| formula | symmetry | functional | density of states within about 0.4 eV of the Fermi level [states/eV per atom] |
|---|---|---|---|
| Sn$_{6}$CuAuAg$_{4}$ | R-3 | r²SCAN | 0.358 |